First-principles data

crystal	symmetry	case	lab value	functional	remark	result
La3RhPt2In3	P-62m	-	-	r2SCAN+SOC	-	density of states within about 0.2 eV of the Fermi level 0.709 states/eV per atom
Mo3VS5Se3	P3m1	neutral S-on-Mo antisite (site 1 of 3), 36-atom cell, from the pure elements	-	rVV10	-	formation energy 5.4 eV
In3NPAs	Cm, monoclinic	S-for-P substitution (SP) (site 1 of 2), 1-in-6 replacement	-	hybrid DFT (HSE06)	doubtful: it includes the strain energy of another functional's geometry	substitution energy -0.3 eV
monoclinic Ga2S3	-	Na-for-Ga substitution (NaGa) (site 2 of 2), 1-in-12 replacement	undoped Ga2S3 (Cc): band gap 3.2 eV	hybrid DFT (HSE06)	-	calculated widest gap near the Fermi level 2.626 eV; calculated gap between filled and empty levels 2.626 eV